Simulation summary

clean GaAs(001) beta2(2x4), reaction Zn(CH3)2(g) → ZnCH3* + CH3* (dissociative adsorption) at the two atoms of one dimer (bare As and bare As), upper dimer, 2.55 nm² supercell by HSE06-D3(BJ)//r2SCAN+rVV10 (remark: r2SCAN+rVV10 missed its lab check on barriers; a lower path may exist) → activation energy with respect to the adsorbed reactant 1.71 eV, ETS relative to separated reactants 1.14 eV, reverse barrier height Eb,rev 2.06 eV, energetic span δE, max(Ej − Ei) with state j after state i 1.71 eV
Al_4 cluster adsorbed on a freestanding MoS₂ monolayer with a top-side S vacancy concentration of 1/16, no reaction with the surface by PBEsol (remark: the same calculation in r2SCAN+rVV10 missed its lab check; the flat form isn't level) → energy of the heaped or upright form less the flat-lying form -0.37 eV
amorphous ZrO₂ sandwiched between TiN(001) electrodes with 5.2 additional O atoms/nm², Zr atom (bonded to 7 O at 1.99 to 2.79 Å; bonded to the added O; 3.6 Å into the amorphous ZrO2 from the electrode's outer plane) at interstitial O (1.7 Å into the amorphous ZrO2 from the electrode's outer plane) in a stack by LAK ΔSCF on r2SCAN geometries (remark: atoms' shifts narrowly missed their lab check; one small model of the interface; includes a wider rearrangement of the stack; atoms move off their sites; the shift's zero is unsure by a few tenths of an eV) → Zr 3d core-level shift (CLS) referenced to the average binding energy 3 to 5.5 Å from the metal in amorphous ZrO₂ with the defect absent -0.51 eV
interstitial carbon impurity at the 31° asymmetrical (5̄ 3̄ 4)/(3̄ 2 1) boundary in CuAl₂ (θ phase), ML-potential energy ranking 3 of 95 (1 = lowest energy), solute loading 0.91 atoms per nm² by PBEsol (remark: not checked against measurements) → E_seg (vs. most stable site in bulk CuAl₂, negative = bound) -0.47 eV
clean TiN(100), reaction Zr(NMe2)4 → C8H23N4Zr* + H* (by C-H scission, on the surface's metal atoms; Zr(NMe2)4 = tetrakis(dimethylamido)zirconium), 1.16 nm² supercell by rev-vdW-DF2//r2SCAN+rVV10 (remark: r2SCAN+rVV10 missed its lab check on barriers; crowded by its periodic images) → energy barrier with respect to the adsorbed state 0.95 eV, ETS relative to the separated reactants -1.72 eV
O-site F dopant in a-InGaZnO₄ (3 K/ps quench), O site, original bond lengths 1.82 Å (Ga), 1.91 Å (Zn), 2.07 Å (In) by HSE06 (remark: a learned potential made the glass; not checked against measurements; one site in one model) → V_O filling energy per ½F₂ (charge 0 vacant, +1 occupied, εF at the CBM, negative if energy is released) -3.90 eV, V_O filling energy per ½F₂ (charge +2 vacant, +1 occupied, εF at the CBM, negative if energy is released) -5.55 eV
reaction Cu(cyclo[CCHCHCHCH])(P(CH3)3)* → Cu(P(CH3)3)* + cyclo[CCHCHCHCH]* on Cu(111) by rev-vdW-DF2 → dTS(Cu-C), breaking bond 3.28 Å, magnitude of the imaginary frequency at the transition state in the rigid-slab approximation 27 1/cm, Bader charge on the adsorbate in the transition state (net) -0.30 e, ZPE correction to Ea,fwd -0.02 eV
W (space group Im3̄m), one-dimensional strain normal to (111), laterally clamped by r2SCAN → true tensile stress at 1.2% strain 6.12 GPa, true tensile stress at 3% strain 14.0 GPa, true tensile stress at 6% strain 24.6 GPa, true tensile stress at 9% strain 32.9 GPa, true tensile stress at 12% strain 38.6 GPa, true tensile stress at 15% strain 43.0 GPa
amorphous In-Ga-Zn oxide (In:Ga:Zn = 5:1:3), O atom (bonded to 2 In and 2 Zn; 3.57 Å from the defect) at interstitial H (charge -1; as a hydroxyl; nearest metals Ga at 2.4 Å, Ga at 2.6 Å, Zn at 2.6 Å, In at 2.7 Å and In at 2.8 Å) by r2SCAN (remark: not checked against measurements; a learned potential made the glass; it may ionize in a larger cell; metals trap two of the electrons, and in HSE06 such forms are almost never as stable as charge +1; includes a lasting rearrangement of the glass; without the cell's charged background, about 0.2 eV higher per unit of positive charge; with the core hole its sign may differ) → O 1s binding energy shift without final-state effects, relative to the O average in the defect-free film -0.13 eV, initial-state O 1s core-level shift (CLS) from the same atom's binding energy in the pristine structure 0.07 eV
B₆Os₈Y₃ (space group Fmmm), crystal structure from r²SCAN, cell edges a, b, c in order of increasing length by LAK + Boltzmann transport with a constant relaxation time (remark: the same calculation in r2SCAN missed its lab check on Hall coefficients for a constant mean free path) → weak-field ordinary Hall coefficient at 295 K with the magnetic field along the a axis 3.99 ×10⁻¹⁰ m³/C, 295 K ordinary Hall coeff. (low field, B along b, − for electrons, + for holes) 8.08 ×10⁻¹⁰ m³/C, RH (ordinary, B → 0, B ∥ c, T = 295 K, negative if electron-like) -3.26 ×10⁻¹⁰ m³/C, ordinary RH at 295 K (low-field limit, directional average, negative if electron-like) 2.94 ×10⁻¹⁰ m³/C
Cu3Pt (space group Pm-3m), slip by 1/2[1-10] on (111), between atomic planes 2.13 Å apart by r2SCAN → magnitude of the slip vector 2.605 Å
a-Si₃N₄ surface bearing 4.3 NH₂ groups and 4.3 NH groups per nm², reaction WF6 → WF5* + F* (opening one of the surface's Si-N bonds), 10 Pa gas pressure, 1.16 nm² cell by transition-state theory on HSE06-D3(BJ)//r2SCAN+rVV10 (remark: r2SCAN+rVV10 missed its lab check on sticking probabilities; a higher saddle may lie on the way; an unconfirmed saddle; its edge-sharing tetrahedra may be unusually reactive; one patch of a glass that a learned potential made; the slab has a lower form; with estimated vibrations) → decadic logarithm of the reverse reaction rate constant, k in s⁻¹, at 250 °C 1.7
OH-terminated α-cristobalite SiO₂(101) with 4.9 single Si-OH groups per nm², band of the O-H stretch of OH bonded to Si (3 modes per cell) at the reacting site before the step O-H* + Hf(OMe)4 → O-Hf(OMe)3* + MeOH, cell area 1.6 nm² by PBEsol (remark: not checked against measurements; rough, from few k-points) → infrared intensity per cell, sum of the two in-plane polarizations 1200 km/mol
monoclinic HfO₂(1̄11) hydroxylated to 2.3 bridged and 2.3 terminal OH groups/nm², surface Hf atom (bonded to 6 O, and to F of the adsorbate; 1.7 Å below the adsorbate-free surface's top heavy atom; one of 2 alike) beside reacted ClF3 (split into ClF2 (on Hf) and F (on Hf)), coverage 0.76 × 10¹⁴ cm⁻² by r2SCAN ΔSCF on r2SCAN+rVV10 geometries (remark: its lab check passed, but had no case like this; other products may be lower; less sure for a transition metal in a compound) → XPS chemical shift of Hf 4f7/2 from the substrate component 0.18 eV, Hf 4f7/2 initial-state shift vs. the substrate line 0.04 eV, ΔBE_final(Hf 4f7/2) vs. substrate peak 0.14 eV
TiO₂ (anatase, 16 f.u.) with Ti partially replaced by 1 Sr and 2 Ta, lowest-energy config. found, stress = 0, SG C2, ideal anatase axes, a ≤ b, single domain, const. strain, T = 0 K by PBEsol (remark: the same calculation in r2SCAN+rVV10 missed its lab check) → secant permittivity along b between ±1 MV/cm 52.2, electric-field-induced polarisation at 1 MV/cm along the stiffer of +b and −b 4.47 μC cm⁻², energy stored per unit volume in a 1 MV/cm field along the stiffer of the ±b directions 2.22 J/cm³, b-axis polarisation at 1 MV/cm relative to zero field (softer sense) 4.60 μC cm⁻², stored energy density at 1 MV/cm along the b axis for the softer field polarity 2.30 J/cm³
H diffusion toward the bulk at the tetragonal WSi₂(112) surface with Si termination, 9.7 at./nm² of adsorbed H (8 per simulation cell), surface-to-subsurface migration of the weakest-bound atom between its most stable sites, final depth up to 2.15 Å, others as surface spectators by RPBE on rescaled rev-vdW-DF2 geometries (remark: not checked against measurements) → overall activation energy (no ZPE) 1.64 eV
W at the Σ3 (110) twist grain boundary in bcc Mo, substituting for Mo, 4.75 solute atoms per nm² by LAK + Landauer transport (remark: the same calculation in r2SCAN missed its lab check on pure metals' clean boundaries; the solute hardly binds there; the solute's site lies off the boundary plane; may not be converged) → additional specific resistance due to the solute 0.023 fΩ m², specific resistance 0.815 fΩ m², ⟨R⟩, average electron reflection probability 47.6 %, area-normalized Landauer conductance 0.5837 ×10¹⁵ S/m²
gas-phase ion-pair formation e⁻ + NEt2 → NEt⁺ (rearranged) + C2H5⁻ + e⁻, parent molecule: diethylaminyl radical by r2SCAN-D4//ωB97X-D3(BJ) (remark: not checked against measurements) → thermochemical threshold at 0 K 10.22 eV
GeSi₃ (space group P4̄m2), substitutional Se impurity at the Ge site, chemically ordered alloy by DD-RSH-CAM (remark: a less sure level; may be too deep; a charge may not be stable; this method missed its lab check) → charge-state transition level (+1/0) referenced to the VBM 0.55 eV, charge-state transition level (+1/0) under the CBM 0.35 eV
hydroxylated monoclinic ZrO2(-111), with 4.5 bridging OH per nm², reaction O-H* + Ru(PhEt)(Et-chd) → O-Ru(PhEt)(Et-chd·H)* (Ru(PhEt)(Et-chd) = (1-ethyl-1,4-cyclohexadiene)(ethylbenzene)ruthenium), 1.33 nm² cell, gas at 10 Pa by transition-state theory on ωB97M-V//r2SCAN+rVV10 (remark: r2SCAN+rVV10 missed its lab check on sticking probabilities; a lower path may exist; with estimated vibrations) → common logarithm of the forward reaction rate coefficient (per second, from the adsorbed state) at 250 °C -1.8
elementary step SiBrN(CH₃)₂* → SiN(CH₃)₂* + Br* on the Si-terminated (210) surface of TiSi (cell with b < c < a) by optB88-vdW//rev-vdW-DF2 (remark: the same calculation in rev-vdW-DF2 missed its lab check) → activation barrier relative to the adsorbed reactant 0.02 eV
clean cobalt (0001) surface, ordered monolayer of the amine C6H7N (R-NH2 → RNH2*, R = phenyl), molecules packed at 4.76 per nm², 2 to a cell by optB88-vdW on rev-vdW-DF2 geometries (remark: not checked against measurements; uncertain by about 0.2 μB) → change in spin moment of the ferromagnetic slab upon adsorption -0.2 μB per molecule
gas-phase ion-pair formation e⁻ + InMe(OH) → InMe⁺ + OH⁻ + e⁻ by ωB97M-V//ωB97X-D3(BJ) (remark: not checked against measurements) → thermochemical threshold at 0 K 8.14 eV
the reaction Ru(dmbd)* → Ru(CH3C(CH2)C(CH2)CH2)* + H* on Ru(10-15), dmbd: 2,3-dimethylbutadiene by r2SCAN+rVV10//rev-vdW-DF2 (remark: the same calculation in rev-vdW-DF2 missed its lab check; the barrier may be too low, as DFT didn't follow the whole path) → activation barrier relative to the adsorbed reactant 0.41 eV
Al in place of Zr at the 180° domain wall on (010) in polar orthorhombic (Pca21) ZrO2, with the tetragonal pattern kept and the polar layers in register, charge -1, defect at (0, 0, 0) of the non-polar parent's cell, one defect per 54 Å² of wall by LDA on r2SCAN+rVV10 geometries (remark: not checked against measurements; uncorrected for its images' field, which can attract the wall) → absolute energy difference between the two domains 0.000 eV
gas-phase dissociation Sr(C5Me5)2⁻ → Sr(C5Me5) + C5Me5⁻ by ωB97M-V//ωB97X-D3(BJ) (remark: not checked against measurements; more diffuse functions might bind the anion more) → ΔE of dissociation at 0 K 2.35 eV
the gas-phase dissociation GeCl3(NCO)⁺ → GeCl3 + NCO⁺ by ωB97M-V//ωB97X-D3(BJ) (remark: not checked against measurements) → ΔE of dissociation at 0 K 4.52 eV
unsupported (100) nanosheet comprising 6 cationic layers of antipolar Pbca-Hf₀.₅Zr₀.₅O₂, uncapped, 2×1 surface supercell, Hf and Zr each occupying every other cation plane, face indexed on a 10.0 × 5.2 × 5.1 Å lattice by r2SCAN+rVV10 (remark: not checked against measurements) → ECN of cation layer 1 from each surface, averaged over the two sides 5.1, ECN of cation layer 2 from each surface, averaged over the two sides 6.5, ECN of cation layer 3 from each surface, averaged over the two sides 6.8
breaking of the Ge-O bond in a cluster model of GeO₂, GeCl₃-OGeH₃, by aqueous H₂O₂ along a pathway that preserves the latter's O-O bond, 3 additional explicit water molecules, 1 M etchant, associative mechanism by LC-ωPBE-D3(BJ)/SMD//B3LYP-D4 (remark: this method missed its lab check) → G_rel of the 3rd intermediate (adduct, T = 25 °C, zero at isolated reactants) 41.0 kJ mol⁻¹, Gibbs free energy of TS4 (Ge–O bond formation) relative to the separated reactants at 25 °C 50.4 kJ mol⁻¹, Gibbs free energy of the fourth intermediate (adduct) relative to the separated reactants at 25 °C 43.7 kJ mol⁻¹, G(fifth intermediate, adduct) − G(separated reactants) at 25 °C 62.2 kJ mol⁻¹, relative free energy ΔG of the adduct intermediate Int6 at 25 °C with the separated reactants taken as zero 41.2 kJ mol⁻¹, Gibbs energy of the seventh transition state relative to the separated reactants (Ge-O breaks, 25 °C) 66.5 kJ/mol
H-passivated Si(100)-2×1 with each dimer atom bonded to one H, tetrakis(dimethylamido)molybdenum adsorbed, 1.18 nm² supercell by r2SCAN+rVV10 (remark: an electron probably moves on adsorption) → nearest-neighbour distance from the molecule's H to surface Si 3.08 Å
reaction 2 IrSi(s) + Si2Cl6(g) → 1/2 Ir4Si5(s) + 3/2 SiCl4(g) by RPBE//rev-vdW-DF2 (remark: not checked against measurements) → ZPE-uncorrected reaction energy (electronic energies only) -0.38 eV, reaction Gibbs energy at 200 °C with all gaseous species at partial pressures of 1 bar -0.59 eV, reaction Gibbs energy at 300 °C with all gaseous species at partial pressures of 1 bar -0.63 eV, reaction Gibbs energy at 400 °C with all gaseous species at partial pressures of 1 bar -0.67 eV
GeO₂/Ge(001) stack (structure 2), Ge atom (bonded to 3 O at 1.75 to 1.77 Å and 1 Ge at 2.43 Å; 0.2 Å into the amorphous GeO2 from the interface) in a stack by HSE06 ΔSCF (remark: atoms' shifts narrowly missed their lab check; one small model of the interface; includes this model's interface dipole) → Ge 2p binding energy shift relative to the average inside the Ge layer 1.40 eV